DFT results

Q: What does r2SCAN+rVV10 give for C16H36N4NiO4P2S4 (P-1)?
A: The electrons per atom (filled shells, S 3p) is 4.5 and the band centre from the valence band top (filled shells, S 3p) is -2.85 eV.

Q: What does r²SCAN give for GaAg3Y (Pmmn)?
A: The electrons per atom (filled shells, Ga 4p) is 2.7 and the band centre from the Fermi level (filled shells, Ga 4p) is -2.74 eV.

Q: What does r²SCAN give for Ag2MgCa3 (P4/mmm)?
A: The electrons per atom (filled shells, Ag 4d) is 9.9 and the band centre from the Fermi level (filled shells, Ag 4d) is -4.97 eV.

Task: estimate the r2SCAN+rVV10 result for CoCa (R-3m).
Answer: electrons per atom (filled shells, Co 3d) 8.0 and band centre from the Fermi level (filled shells, Co 3d) -2.13 eV